Computed values

rVV10 gives CuZnBi (Cmcm) (remark: without LO-TO splitting) a highest zone-center phonon frequency of 208 cm⁻¹.
MEAM (force field) gives FeCo$_3$Ni$_4$ (R3m) (remark: without LO-TO splitting) a highest zone-center phonon frequency of 304 cm⁻¹.
PET-OMAD-S+D3(BJ) (machine-learned potential) gives Na$_4$BaAs$_2$ (R$\bar{3}$m) (remark: without LO-TO splitting) a highest zone-center phonon frequency of 230 cm⁻¹.
MACE-MPA-0 (machine-learned potential) gives Co$_2$NiCu (I$\bar{4}$m2) (remark: without LO-TO splitting) a highest zone-center phonon frequency of 251 cm⁻¹.